Computed values

Calculations on the (10-10) Y3Mg3PdGa2 surface (space group P-62m) (outermost layer Y, subsurface Ga) with r2SCAN yield a surface relaxation Δz of the outer Y atoms (relative to the slab center, outward positive) of -0.15 angstrom. With r2SCAN, we obtain for the (130) surface of Zr3AlN (space group Cmcm) (ending in Al over 3 Zr) a surface relaxation Δz of the outer Al atoms (relative to the slab center, outward positive) of -0.05 angstrom. With r2SCAN+rVV10, we obtain for the (110) sulvanite-type Cu3VTe4 surface (outermost layer a half layer of Cu2Te2, subsurface CuVTe2) a surface relaxation Δz of the outer Cu atoms (relative to the slab center, outward positive) of -0.36 angstrom and a surface relaxation Δz of the outer Te atoms (relative to the slab center, outward positive) of 0.02 angstrom. With r2SCAN+rVV10, we obtain for the (010) surface of ZnWO4 (space group C2/c) (ending in 2 O over Zn) a surface relaxation Δz of the outer O atoms (relative to the slab center, outward positive) of 0.00 angstrom. With r2SCAN+rVV10, we obtain for the (001) surface of K6ZnBi5 (space group Pmmn) (ending in 2 Bi over K) a surface relaxation Δz of the outer Bi atoms (relative to the slab center, outward positive) of -0.24 angstrom. With r2SCAN+rVV10, we obtain for the (100) surface of HgCdTe2 (space group Pmn21) (ending in HgCdTe2 over HgCdTe2) a surface relaxation Δz of the outer Hg atoms (relative to the slab center, outward positive) of -0.59 angstrom, a surface relaxation Δz of the outer Cd atoms (relative to the slab center, outward positive) of -0.61 angstrom and a surface relaxation Δz of the outer Te atoms (relative to the slab center, outward positive) of 0.21 angstrom. With r2SCAN, we obtain for the (10-10) Li2IrSi3 surface (space group P63/mmc) (outermost layer Li2Si, subsurface 2 Si) a surface relaxation Δz of the outer Li atoms (relative to the slab center, outward positive) of -0.22 angstrom and a surface relaxation Δz of the outer Si atoms (relative to the slab center, outward positive) of -0.02 angstrom. Calculations on the (110) Ca3AsN surface (space group Pm-3m) (outermost layer a half layer of Ca, subsurface CaAsN) with r2SCAN (remark: The ionisation energy lies outside the usual range, so it may be wrong) yield a surface relaxation Δz of the outer Ca atoms (relative to the slab center, outward positive) of -0.53 angstrom. Calculations on the (110) surface of Y11Sn10 (space group I4/mmm) (ending in half a plane of Sn over 2 Sn and YSn2) with r2SCAN yield a surface relaxation Δz of the outer Sn atoms (relative to the slab center, outward positive) of 0.01 angstrom. Calculations on the (010) ordered Sr1.5Ca0.5Ge surface (space group Ibam) (outermost layer Sr, subsurface Ge) with r2SCAN yield a surface relaxation Δz of the outer Sr atoms (relative to the slab center, outward positive) of -0.15 angstrom. Calculations on the (010) Fe5Ir surface (space group Cmmm) (outermost layer 2 Fe, subsurface FeIr) with r2SCAN yield a surface relaxation Δz of the outer Fe atoms (relative to the slab center, outward positive) of -0.05 angstrom. With r2SCAN, we obtain for the (111) CuCdVO4 surface (space group Cmcm) (outermost layer a half layer of Cd, subsurface O) a surface relaxation Δz of the outer Cd atoms (relative to the slab center, outward positive) of -0.57 angstrom. Calculations on the (001) Gd2WO6 surface (space group P212121) (outermost layer O, subsurface O, O and W) with r2SCAN yield a surface relaxation Δz of the outer O atoms (relative to the slab center, outward positive) of 0.44 angstrom. Calculations on the (10-11) Bi8Se3 surface (space group R-3m) (outermost layer Bi, subsurface Bi and Se) with r2SCAN+rVV10 yield a surface relaxation Δz of the outer Bi atoms (relative to the slab center, outward positive) of 0.07 angstrom. With r2SCAN+rVV10, we obtain for the (11-20) ordered GeTe0.75Se0.25 surface (space group R3m) (outermost layer a half layer of Te, subsurface Ge) a surface relaxation Δz of the outer Te atoms (relative to the slab center, outward positive) of 0.03 angstrom. Calculations on the (110) LaPt4In surface (space group F-43m) (outermost layer a half layer of Pt, subsurface LaPt2In) with r2SCAN yield a surface relaxation Δz of the outer Pt atoms (relative to the slab center, outward positive) of -0.18 angstrom. With r2SCAN, we obtain for the (010) surface of Ba5Mo2N7 (space group P-1) (ending in Ba over N) (remark: The ionisation energy lies outside the usual range, so it may be wrong) a surface relaxation Δz of the outer Ba atoms (relative to the slab center, outward positive) of -0.20 angstrom. With r2SCAN, we obtain for the (100) Ca2Pt2Al surface (space group C2/c) (outermost layer Ca, subsurface Pt) a surface relaxation Δz of the outer Ca atoms (relative to the slab center, outward positive) of 0.21 angstrom. With r2SCAN, we obtain for the (010) surface of CuGeF6 (space group P-1) (ending in F over 2 F) a surface relaxation Δz of the outer F atoms (relative to the slab center, outward positive) of -0.01 angstrom. Calculations on the (110) Ba2TiAs3 surface (space group Cmcm) (outermost layer Ba, subsurface As) with r2SCAN+rVV10 yield a surface relaxation Δz of the outer Ba atoms (relative to the slab center, outward positive) of -0.17 angstrom. With r2SCAN, we obtain for the (100) NdNiAl4 surface (space group Cmcm) (outermost layer NdNiAl4, subsurface NdNiAl4) a surface relaxation Δz of the outer Ni atoms (relative to the slab center, outward positive) of -0.10 angstrom and a surface relaxation Δz of the outer Nd atoms (relative to the slab center, outward positive) of 0.12 angstrom. With r2SCAN, we obtain for the (100) HfPdGe surface (space group P21/m) (outermost layer Hf, subsurface Pd) a surface relaxation Δz of the outer Hf atoms (relative to the slab center, outward positive) of -0.31 angstrom. With r2SCAN, we obtain for the (101) tetragonal Lu2Ge2O7 surface (outermost layer O, subsurface O) a surface relaxation Δz of the outer O atoms (relative to the slab center, outward positive) of -0.04 angstrom. With r2SCAN, we obtain for the (112) CdSO4 surface (space group Cmcm) (outermost layer O, subsurface O and O) a surface relaxation Δz of the outer O atoms (relative to the slab center, outward positive) of -0.34 angstrom. Calculations on the (10-14) GeSbTe3 surface (space group R-3) (outermost layer Te, subsurface Ge) with r2SCAN+rVV10 yield a surface relaxation Δz of the outer Te atoms (relative to the slab center, outward positive) of -0.26 angstrom. With r2SCAN, we obtain for the (001) surface of LiBeP (space group P4/nmm) (ending in Li over P) a surface relaxation Δz of the outer Li atoms (relative to the slab center, outward positive) of -0.12 angstrom. Calculations on the (010) surface of K4Fe2O5 (space group P21/c) (ending in O over O and KFe) with r2SCAN+U yield a surface relaxation Δz of the outer O atoms (relative to the slab center, outward positive) of 0.13 angstrom. With r2SCAN, we obtain for the (010) surface of V8Cr2Ir (space group C2/m) (ending in V8Cr2Ir over V8Cr2Ir) a surface relaxation Δz of the outer V atoms (relative to the slab center, outward positive) of -0.04 angstrom, a surface relaxation Δz of the outer Cr atoms (relative to the slab center, outward positive) of -0.16 angstrom and a surface relaxation Δz of the outer Ir atoms (relative to the slab center, outward positive) of -0.12 angstrom. With r2SCAN, we obtain for the (111) ScAgInSn surface (space group Pmmm) (outermost layer ScAgInSn, subsurface ScAgInSn) a surface relaxation Δz of the outer In atoms (relative to the slab center, outward positive) of 0.22 angstrom, a surface relaxation Δz of the outer Sc atoms (relative to the slab center, outward positive) of -0.14 angstrom, a surface relaxation Δz of the outer Ag atoms (relative to the slab center, outward positive) of -0.01 angstrom and a surface relaxation Δz of the outer Sn atoms (relative to the slab center, outward positive) of 0.15 angstrom. Calculations on the (102) ordered CdTe0.25Se0.5S0.25 surface (space group I-42m) (outermost layer Cd4TeSe2S, subsurface Cd4TeSe2S) with r2SCAN+rVV10 yield a surface relaxation Δz of the outer Cd atoms (relative to the slab center, outward positive) of -0.52 angstrom, a surface relaxation Δz of the outer Se atoms (relative to the slab center, outward positive) of 0.18 angstrom, a surface relaxation Δz of the outer Te atoms (relative to the slab center, outward positive) of 0.36 angstrom and a surface relaxation Δz of the outer S atoms (relative to the slab center, outward positive) of 0.10 angstrom. Calculations on the (10-10) Ti3Mn3SiAs2 surface (space group P-62m) (outermost layer Ti, subsurface As) with r2SCAN yield a surface relaxation Δz of the outer Ti atoms (relative to the slab center, outward positive) of -0.22 angstrom. Calculations on the (100) ScTi2Ga4 surface (space group I4/mmm) (outermost layer 2 Ga, subsurface ScTi2) with r2SCAN yield a surface relaxation Δz of the outer Ga atoms (relative to the slab center, outward positive) of -0.03 angstrom.